Calculated properties

compound & space group & functional & remark & enthalpy of formation [eV atom⁻¹] \\
\hline
Ag$_2$MgBaP$_2$O$_8$ & P-3, No. 147 & DFT (LDA) & doubtful: it includes the strain energy of another functional's geometry & -2.4 \\